DFT results

amorphous InGaZnO4 cooled from the melt at 270 K/ps, Ga atom (bonded to 4 O; 3.72 Å from the defect) at an O vacancy (charge 0; the missing O was bonded to 2 In and 1 Zn; nearest metals Zn at 1.7 Å, In at 1.8 Å, In at 2.3 Å, Ga at 3.2 Å and Ga at 3.2 Å); LAK on r²SCAN geometries (remark: such values missed their lab check; a learned potential made the glass); gallium-71 quadrupolar coupling C_Q 19.9 MHz